DFT results

Formula, Symmetry, Case, Theory, Remark, A_iso(³³S) [MHz], Anisotropic ³³S hyperfine parameter b (A∥ = a + 2b) [MHz]
monoclinic hafnium dioxide, P2_1/c, "complex of a S-for-O substitution and an Al-for-Hf substitution, charge 0, spin 1/2, on the O site with 3 Hf at a mean 2.08 Å, about C1 symmetry, nucleus: S with 1 Al at 2.25 Å, 1 O at 2.28 Å and 3 Hf at 2.56 to 3.02 Å, part of the defect and with the most spin", DD-PBE0 on HSE06 geometries, this charge is never the stable one; the isotropic part lacks core polarization, 52.1, 48.1
c-elemental silicon, -, "complex of a substitutional S dopant and a substitutional Pt dopant, charge 0, spin 1, about C3v symmetry, nucleus: S with 3 Si at 2.32 Å and 1 Pt at 2.42 Å, part of the defect, 2.42 Å from the atom with the most spin", DD-PBE0 on HSE06 geometries, "the ground state is unsure; sensitive to the k-mesh; rough, as it's sensitive to the k-mesh; the isotropic part lacks core polarization", -3.92, -0.55
wurtzite zinc(II) oxide, -, "complex of a S-for-O substitution and a Na-for-Zn substitution, charge 0, spin 1/2, about C3v symmetry, nucleus: S with 3 Zn at 2.28 Å and 1 Na at 2.60 Å, part of the defect and with the most spin", PBEsol on HSE06 geometries, this charge is never the stable one; not a gapped ground state in this method; the isotropic part lacks core polarization, 9.38, 27.5